Simulation summary

PET-OMat-S (machine-learned potential) run on ZnPd5Al4 (space group P4/mmm) finished: E_f = -0.82 eV atom⁻¹
RPA@r2SCAN run on ZnSi3 (space group P-6m2) finished: E_f = 0.56 eV atom⁻¹
MACE-MPA-0 (machine-learned potential) run on LiFeF6 (space group P312) finished: volume per atom = 12.6 Å^3/atom
GAM run on IrPdCuAl (space group F-43m) finished: volume per atom = 13.8 Å^3/atom
DFT (PBEsol) run on SiSn (space group Pmm2) finished: lowest zone-center optical phonon frequency (negative if imaginary) = 57.56 cm⁻¹, average κL at 300 K = 26.57 W/m·K, Tr(κL)/3 at 300 K with zero isotopic mass variance = 29.17 W/m·K
r2SCAN meta-GGA run on GaAl3N3P (space group Amm2) finished: lowest zone-center optical phonon frequency (negative if imaginary) = 114.9 cm⁻¹
WC run on InGaAsSb (space group R3m) finished: DOS within ~0.2 eV of EF = 0.111 states/eV per atom
PET-OMat-S (machine-learned potential) run on BeZn3STe3 (space group R3m) finished: volume per atom = 25.3 Å^3/atom
MS-PBEl run on ZrHf2W (space group P4/mmm) finished: calculated energy gap = 0.00 eV
r2SCAN meta-GGA run on SrScAg2 (space group P4/mmm) finished: phonon-limited in-plane resistivity ρab at 300 K = 21.34 uOhm cm, phonon contribution to the c-axis resistivity at 300 K = 31.02 uOhm cm, electron-phonon coupling parameter = 0.426, conduction-electron mean free path at 300 K = 5.251 nm
r2SCAN+D3(BJ) run on Ca2SrSn2O7 (space group I4/mmm) finished: lowest zone-center optical phonon frequency (negative if imaginary) = -75.54 cm⁻¹, average high-frequency dielectric constant = 3.690, long-wavelength index of refraction (isotropic average) = 1.921, birefringence n∥ − n⊥ relative to the optic axis = 0.022
r2SCAN+D3(BJ) run on Nb3SeTe8 (space group C2/m) finished: DOS within ~0.4 eV of EF = 0.636 states/eV per atom
PET-OMAD-S (machine-learned potential) run on Mo5NbRh2 (space group P-4m2) finished: Hill shear modulus = 85.71 GPa, isotropic Young's modulus in the Voigt–Reuss–Hill (VRH) scheme = 230.5 GPa, c11 = 428.3 GPa, c12 = 162.8 GPa, c13 = 157.0 GPa, c33 = 417.7 GPa
MGGAC run on Ba2LaRuO6 (space group R-3) (remark: not the ground state) finished: magnetic moment per atom = 0.30 μ_B/atom
HSE06 hybrid DFT run on Ti4ZnInP2 (space group P-6m2) finished: volume per atom = 17.1 Å^3/atom
r2SCAN meta-GGA run on KLaIn2I5Cl (space group P1) finished: E_f = -1.47 eV atom⁻¹